We ran HISS on tetragonal Ni₂CaGeSi (P4/nmm) (remark: without LO-TO splitting) and found that its highest zone-center phonon is 344 cm-1.
We ran DFT (LDA) on orthorhombic Cu₃Pt₂Co (Pmmm) (remark: without LO-TO splitting) and found that its highest zone-center phonon is 249 cm-1.
We ran DFT-PBEsol on orthorhombic TiHf₂N (Cmmm) (remark: without LO-TO splitting) and found that its highest zone-center phonon is 675 cm-1.
We ran DFT (LDA) on cubic MoNb (Pm-3m) (remark: without LO-TO splitting) and found that its highest zone-center phonon is 259 cm-1.